{"compound": "the reaction CH3O* → CH3* + O* on Si-terminated Mo3Si(110)", "method": "r2SCAN+rVV10//rev-vdW-DF2", "remark": "not checked against measurements", "reaction energy (each species adsorbed separately) [eV]": -0.71}
{"compound": "clean Co(0001)", "system": "reaction Ru(EtCp)2 → C14H17Ru* + H* (by C-H scission; Ru(EtCp)2 = bis(ethylcyclopentadienyl)ruthenium) at a full inhibitor layer of bis(dimethylamino)dimethylsilane (bound by SiMe2(NMe2)2 → SiC6H17N2* + ½ H2; 0.7 per nm²), supercell area 1.47 nm², p_gas = 10 Pa", "method": "transition-state theory on r2SCAN+rVV10", "remark": "not checked against measurements; no path to this product was searched; the inhibitors move aside, over an unknown barrier; with estimated vibrations", "log10 of the reverse rate constant in s⁻¹ (250 °C)": -1.9}